r²SCAN+SOC predicts that the (101) surface of Ru2CuAl3 in P4/mmm (11.4 Å film) has a work function of 3.90 eV.